First-principles data

bare W(100) surface, one impact of a neutral 25 eV He atom, incident along the normal, on a line that passes 1.46 Å from W at the top and 1.59 Å from W at the top, slab at 0 K by PBEsol molecular dynamics (remark: not checked against measurements; the slab relaxed to another structure in this functional; one trajectory, not a mean) -> number of unhealed bond breaks in the slab 0.00
sapphire (alumina), N_O-Hᵢ associate, charge +1, spin 1/2, about C1 symmetry, nucleus: H with 1 N at 1.03 Å, part of the defect, 1.03 Å from the atom with the most spin by HSE06 hybrid DFT -> ¹H Fermi contact coupling -42.5 MHz, electron–nuclear dipolar coupling A_dip of ¹H (A∥ = A_iso + 2A_dip) 24.0 MHz, spin density integrated over the atom's Voronoi cell 0.032 electrons, s-projected spin magnetization within the atom's PAW sphere -0.010 electrons, PAW-sphere p spin population of the atom 0.005 electrons
Mo(110) with 3.6 Cl/nm² on the terrace, etch step *MoCl + *Cl → MoCl2(g) (the Mo is an adatom, and takes Cl from the terrace), surface unit cell of 1.12 nm² by transition-state theory on RPBE//r2SCAN+rVV10 (remark: not checked against measurements; a lower path may exist; the products lie above the transition state) -> log10 of the rate constant for crossing the barrier (in s⁻¹) at 25 °C -2.1, log10 of the rate constant for crossing the barrier (in s⁻¹) at 250 °C 4.3, log10 of the rate constant for crossing the barrier (in s⁻¹) at 600 °C 7.8
HfO2 in Pca21, H migration by the interstitial mechanism, path: the lowest for long-range travel along one line, charge +1 by r2SCAN meta-GGA (remark: a rival form or path lies close; not checked against measurements) -> activation volume for migration (positive when the barrier increases with pressure) 0.4 Å^3, rate of change of the diffusion barrier with equibiaxial tensile strain in the (001) plane -43 meV/%, dE_m/dε (uniaxial stress ∥ [100], tensile ε > 0) -15 meV/%
beta-Ga2O3 in C2/m, Pb on Ga's site, in its lowest form at each charge by HSE06 hybrid DFT (remark: not checked against measurements) -> formation enthalpy change ΔH_f of the defect (q = -1, E_F = E_VBM) at -1.5% hydrostatic volumetric strain 339 meV, formation enthalpy change ΔH_f of the defect (q = -1, E_F = E_VBM) at +1.5% hydrostatic volumetric strain -336 meV, E_form(ε_biax = -2%) − E_form(ε_biax = 0), (001) plane, q = -1, E_F = E_V 686 meV, E_form(ε_biax = +2%) − E_form(ε_biax = 0), (001) plane, q = -1, E_F = E_V -823 meV, formation energy relative to the unstrained crystal at -1% strain under [100] uniaxial stress, charge -1, Fermi energy at the valence band edge 72 meV, formation energy relative to the unstrained crystal at +1% strain under [100] uniaxial stress, charge -1, Fermi energy at the valence band edge -76 meV
Y adatom on free-standing monolayer InSe by HSE06 hybrid DFT (remark: the same atoms are lower as another defect; such sites, shapes and spins missed their lab check) -> Δz of Y above the outermost atomic plane (q = +1) 1.07 angstrom, q_Bader(Y), charge state +1 1.76 e, total magnetic moment (spin only) in charge state 0 1 μ_B, d_min(Y–Se) in charge state 0 2.74 angstrom, q_Bader(Y), charge state 0 1.74 e, total magnetic moment (spin only) in charge state -1 0.0 μ_B
bare Cu(111) surface, reaction Ru(tmm)(CO)3 → Ru(tmm)(CO)2* + CO* (Ru(tmm)(CO)3 = tricarbonyl(trimethylenemethane)ruthenium) at a full inhibitor layer of butylamine (bound by BuNH2 → C4H10N* + ½ H2; 6.1 per nm²), less one molecule per cell,, 1.48 nm² surface unit cell by r2SCAN+rVV10 (remark: an unconfirmed saddle) -> Bader charge of the reacting Ru atom at the transition state 0.71 e, Bader charge of the reacting C atom at the transition state 0.63 e
rutile titanium dioxide in P4₂/mnm, Al_Ti, charge +1, spin 1, about Cs symmetry, nucleus: O with 2 Ti at 1.90 to 2.01 Å and 1 Al at 1.91 Å, 2.68 Å from the atom with the most spin by r2SCAN on HSE06 geometries -> spin density integrated over the atom's Voronoi cell 0.059 electrons
Ni₂Al₃ in P-3m1, Nᵢ by RPBE (remark: not checked against measurements) -> formation energy above that of the most favorable N site, at the Ni-rich extreme where the formation energy of a native defect falls to zero 0.00 eV, formation energy above that of the most favorable N site, at the Al-rich extreme where the formation energy of a native defect falls to zero 0.83 eV, formation energy relative to the most stable N site, at the midpoint of the chemical potential range 0.38 eV
gaseous Ta(NEt)Cl3, name: trichloro(ethylimido)tantalum by ωB97M-V//ωB97X-D3(BJ) -> ΔE for cation relaxation from the neutral equilibrium structure -0.50 eV, ΔE_relax (anion, neutral geometry → anion geometry) -0.47 eV
Al₃Li in Pm-3m, V_AlV_Li by r2SCAN meta-GGA (remark: not checked against measurements; its lowest form is 2 × Li vacancy plus Li on Al's site) -> migration volume ΔV_m -1.3 Å^3, attempt frequency from Vineyard theory 25 THz, magnitude of the imaginary frequency at the saddle point 2.4 THz
amorphous oxide with a metal composition of In:Ga:Zn = 1:1:4, Zn atom (bonded to 3 O; to 4 O without the defect; 1.48 Å from the defect) at an O vacancy (charge 0; the missing O was bonded to 4 Zn; nearest metals Zn at 1.5 Å, Zn at 1.8 Å, Zn at 1.9 Å, Zn at 3.2 Å and Zn at 3.3 Å) by LAK on r2SCAN geometries (remark: such values missed their lab check; a learned potential made the glass) -> QCC C_Q for Zn-67 12.0 MHz
β-Si₃N₄ (0001) surface with NH₂ and NH densities of 6.0 and 6.0 nm⁻², respectively, reaction N-SiH2(NHtBu)* + NH3 → N-SiH2(NH2)* + tBuNH2 (co-reactant's ligand exchange; following N-H* + SiH2(NHtBu)2 → N-SiH2(NHtBu)* + tBuNH2; the grafted Si is bonded to one NH of the surface), surface cell area 1.50 nm² by transition-state theory on ωB97M-V//r2SCAN+rVV10 (remark: r2SCAN+rVV10 missed its lab check on barriers) -> common logarithm of the barrier-crossing frequency per free site, in s⁻¹, from the gas at 1 Torr and 100 °C -14.3, common logarithm of the barrier-crossing frequency per free site, in s⁻¹, from the gas at 1 Torr and 200 °C -11.0, common logarithm of the barrier-crossing frequency per free site, in s⁻¹, from the gas at 1 Torr and 300 °C -8.7, common logarithm of the barrier-crossing frequency per free site, in s⁻¹, from the gas at 1 Torr and 400 °C -7.2, log10(k/s⁻¹) from the adsorbed state at 100 °C -8.6, log10(k/s⁻¹) from the adsorbed state at 200 °C -4.4
oxidation of the Si–H bond in the silicon cluster model Si(SiH₃)₂F–H by peracetic acid in water, 1 M etchant, +3 explicit H2O, multi-step oxidation by LC-ωPBE-D3(BJ)/SMD//B3LYP-D4 (remark: this method missed its lab check) -> maximum Gibbs energy rise from the reactants or any minimum to a later transition state at 25 °C 102.2 kJ mol⁻¹, log10 k (Eyring, per bond, k in s⁻¹, 25 °C, 1 M etchant) -5.1
the gas-phase dissociative ionization e⁻ + RuMeCl → RuMe⁺ + Cl + 2 e⁻ by ωB97M-V//ωB97X-D3(BJ) (remark: not checked against measurements; a ground state's spin is unsure) -> thermochemical threshold at 0 K 11.16 eV
bare TiN(100) slab, reaction [C5H4N]* + Ru(tmm)(CO)3 → [C5H4N]Ru(tmm)(CO)2* + CO (Ru(tmm)(CO)3 = tricarbonyl(trimethylenemethane)ruthenium) at a full inhibitor layer of pyridine (bound by pyridine → C5H4N* + ½ H2; 4.5 per nm²), less one molecule per cell,, 1.78 nm² surface unit cell, gas-phase pressure of 10 Pa by transition-state theory on optB88-vdW//r2SCAN+rVV10 (remark: not checked against measurements; from a constrained structure, not a true saddle; the final products' energy is unknown; with estimated vibrations) -> log10 of the net rate per site in s⁻¹ at 150 °C, ignoring competing reactions -52.0, log10 of the net rate per site in s⁻¹ at 250 °C, ignoring competing reactions -42.5, log10 of the net rate per site in s⁻¹ at 350 °C, ignoring competing reactions -36.0
NaSn2As2 in R-3m, r2SCAN structure by HSE06 + Boltzmann transport with a constant relaxation time (remark: the same calculation in r2SCAN missed its lab check on Hall coefficients for a constant mean free path; without dispersion, so weakly bound layers or chains may lie too far apart; the mean Hall coefficient's sign depends on the scattering that is assumed; so anisotropic that a polycrystal's value can lie far from the mean) -> low-field ordinary Hall constant at 295 K for a field applied along the a direction (positive if hole-like) -8.24 ×10⁻¹⁰ m³/C, low-field ordinary Hall coefficient R_H at 295 K for B ∥ c -4.79 ×10⁻¹⁰ m³/C, directional mean of the ordinary Hall coefficient for ω_cτ ≪ 1 at 295 K (R_H < 0 for electrons) -7.09 ×10⁻¹⁰ m³/C
gaseous N,N'-dimethyl-2,4-pentanediimine (enamine) (Hnacnac), N atom (bonded to H and 2 C; donating an H bond to N), molecule in isolation by PBEsol ΔSCF on r2SCAN+rVV10 geometries -> N 1s core-electron binding energy (CEBE) relative to vacuum after calibration to a single measured line 404.46 eV, ΔE_B(N 1s) relative to N bound to 3 H in NH₃(g) -1.06 eV
gas-phase DEA reaction TaOF₂ + e⁻ → TaOF + F⁻ by CCSD(T)//ωB97X-D3(BJ) (remark: not checked against measurements) -> thermochemical threshold at 0 K 3.30 eV
monoclinic ZrO2 in P21/c, Si on Zr's site next to interstitial H, charge +1, C1 symmetry, atom: the defect's H, with 1 O as neighbours by r2SCAN meta-GGA -> H...O separation to the closest acceptor toward which the O-H bond is directed 1.72 angstrom, donor–acceptor distance d(O···O) for the closest acceptor faced by O–H 2.7 angstrom, O-H···O angle to the nearest acceptor that the O-H bond points toward 176 °
scandium trialuminide in Pm-3m, carbon trapped by the scandium vacancy, 4 Al and 1 Sc around the carbon atom by r2SCAN meta-GGA (remark: not checked against measurements; a site further from the vacancy may bind it more) -> ZPE-uncorrected E_bind(C_i–vacancy) with attraction taken as positive -0.14 eV, E_bind(C_i–vacancy) incl. ZPE (attraction positive) -0.14 eV
amorphous oxide with a metal composition of In:Ga:Zn = 4:1:1, O atom (bonded to 2 In and 1 Zn; 3.55 Å from the defect) at interstitial H (charge -1; as H on metal; nearest metals In at 1.9 Å, In at 2.0 Å, Ga at 2.8 Å, In at 3.0 Å and In at 3.1 Å) by r2SCAN meta-GGA (remark: not checked against measurements; a learned potential made the glass; usually not the lowest form at this charge; without the cell's charged background, about 0.2 eV higher per unit of positive charge; with the core hole its sign may differ) -> initial-state oxygen 1s core-electron binding energy minus its mean value in the film without defects -0.70 eV, defect-induced initial-state shift in the O 1s binding energy of the same atom -0.11 eV
self-trapped holes (peroxide, charge state +2) in amorphous In-Zn-O (In:Zn = 1:2), on atoms up to a few Å from an O site at the VB top, whose original bonds to Zn measured 1.93, 1.97, 2.00 and 2.03 Å by HISS (remark: a learned potential made the glass; not checked against measurements, and a related check on crystals missed; one site in one model) -> (0/2+) charge transition level below the CBM 2.20 eV, (0/2+) charge transition level above the VBM 0.92 eV
TaC/o-Hf₀.₅Zr₀.₅O₂/TaC stack in short circuit ((001)-oriented Pca2_1 film, Ta-terminated (111) electrodes), 8 cation layers, ordered alloy, rock-salt TaC strained to match the film, abrupt interfaces, single domain, polarization referenced to cubic fluorite by r2SCAN+rVV10 (remark: not checked against measurements) -> out-of-plane internal field E_int in the film (positive if parallel to the polarization) 3.3 MV/cm